DFT results

Compound & Symmetry & Theory & Result \\
\hline
CaCuSb & P63/mmc & r2SCAN+rVV10 & plasmonic quality factor −ε1/ε2 at 633 nm 0.00; reflectivity at 633 nm 54 %; daylight transmittance at a film thickness of 10 nm 16 %; difference in %R between polarizations (λ = 633 nm) 7 points; ⟨ε2^inter⟩ (λ = 800–2500 nm) 0.3; volume-normalized absorption cross-section of a small spherical particle in water, averaged over λ = 700–1350 nm 0.3 μm² per μm³ \\
ClHSc & R3̄m, no. 166 & r2SCAN & plasmonic quality factor −ε1/ε2 at 633 nm 0.00; reflectivity at 633 nm 34 %; difference in %R between polarizations (λ = 633 nm) 10 points \\
AsLuPd & P6̄2m, no. 189 & r2SCAN & plasmonic quality factor −ε1/ε2 at 633 nm 0.00; reflectivity at 633 nm 48 %; daylight transmittance at a film thickness of 10 nm 28 %; difference in %R between polarizations (λ = 633 nm) 2 points; ⟨ε2^inter⟩ (λ = 800–2500 nm) 10.5; volume-normalized absorption cross-section of a small spherical particle in water, averaged over λ = 700–1350 nm 3.0 μm² per μm³ \\
CaCu₂Si₂ & I4/mmm, no. 139 & r2SCAN & plasmonic quality factor −ε1/ε2 at 633 nm 0.22; reflectivity at 633 nm 44 %; daylight transmittance at a film thickness of 10 nm 47 %; difference in %R between polarizations (λ = 633 nm) 16 points; intermediate principal plasma energy normalized to the largest 0.85 \\
FSbSe₂Sr & P4/nmm, no. 129 & r2SCAN & plasmonic quality factor −ε1/ε2 at 633 nm 0.02; reflectivity at 633 nm 45 %; daylight transmittance at a film thickness of 10 nm 43 % \\
ZrTe5 & Cmcm & r2SCAN+rVV10 & plasmonic quality factor −ε1/ε2 at 633 nm 0.00; reflectivity at 633 nm 47 %; daylight transmittance at a film thickness of 10 nm 47 %; difference in %R between polarizations (λ = 633 nm) 27 points; ⟨ε2^inter⟩ (λ = 800–2500 nm) 30.7; volume-normalized absorption cross-section of a small spherical particle in water, averaged over λ = 700–1350 nm 3.6 μm² per μm³ \\
AsRhTi & Pnma, no. 62 & r2SCAN & plasmonic quality factor −ε1/ε2 at 633 nm 0.00; reflectivity at 633 nm 55 %; daylight transmittance at a film thickness of 10 nm 19 %; difference in %R between polarizations (λ = 633 nm) 12 points; ⟨ε2^inter⟩ (λ = 800–2500 nm) 37.7; volume-normalized absorption cross-section of a small spherical particle in water, averaged over λ = 700–1350 nm 3.6 μm² per μm³ \\
GaIY & P3̄m1, no. 164 & r2SCAN+rVV10 & plasmonic quality factor −ε1/ε2 at 633 nm 0.00; reflectivity at 633 nm 46 % \\